DFT results

We ran r2SCAN+rVV10 on the reaction Zn-O + NH3 → Zn-NH2 + H-O of one molecule with one Zn-O bond in a-Zn₂SiO₄ (at one 1.98 Å bond picked as typical, with the attacked Zn bonded to 4 O, and the leaving O to 1 Si and 2 Zn at angles of 100° and 121° to the bond, before the molecule comes) (remark: a learned potential made the glass) and found that its Bader charge on the attacked Zn atom is 1.33 e and its q_Bader(leaving O) is -1.49 e.